DFT results

Task: estimate the MS2 result for Mg2MnSe3 in Imm2.
Answer: maximum local spin moment 4.262 Bohr magnetons

Q: What does PBEsol give for Rh2Au4In7Sn in Pm?
A: The volume is 21.7 Å^3/atom.

Task: estimate the PBEsol result for Pd5MnIn4 in P4/mmm (using the Mg4MnPd5 cell parameters).
Answer: bulk modulus B 212 GPa

Task: estimate the MACE-MPA-0 (machine-learned potential) result for PtNiSe2 in Pnnm (remark: doubtful: it relaxed to a cell whose proportions differ from the given one's by over 8%; without LO-TO splitting).
Answer: highest phonon wavenumber at q = 0 (without LO–TO splitting) 210 cm^-1